Simulation summary

CsUO₃ (Pm-3m)
functional: r2SCAN+U
largest spin moment within a sphere: 0.96 μB

Ruddlesden–Popper Sr3V2O7 (I4/mmm)
functional: r2SCAN+U
largest spin moment within a sphere: 0.75 μB